Formula  Case  Theory  Remark  Algebraically smallest eigenvalue of Pij, the elastic dipole tensor, in the +2 charge state with EF at the valence-band edge (positive if the crystal expands) [eV]  P2 (principal elastic dipole components ordered P1 ≤ P2 ≤ P3, positive = expansive), q = +2, EF = E_VBM [eV]  Largest principal value of the elastic dipole tensor in charge state +2 with the Fermi level at the VBM (positive for lattice expansion) [eV]
corundum (Al2O3)  Ag in an interstitial position, lowest-energy configuration for each charge state  r2SCAN  the supercell may bias an open shell's anisotropy; not checked against measurements  19.1  22.4  50.3